DFT results

crystal & symmetry & system & method & result \\
\hline
Sb$_{3}$AlNAs$_{3}$ & Cm, #8 & +3% biaxial strain parallel to (001), zero out-of-plane strain & DFT-PBEsol & mean distance to the nearest neighbour 2.371 Å; shortest distance from Al to its first shell of neighbours 1.858 Å; longest distance from Al to its first shell of neighbours 1.858 Å \\
ordered K$_{0.5}$Na$_{0.5}$LiSe & P4mm, #99 & at the lattice parameters of KNaLi$_{2}$S$_{2}$ & hybrid DFT (HSE06) & mean distance to the nearest neighbour 2.700 Å; mean distance from the Se site to its 4 nearest neighbours 2.524 Å \\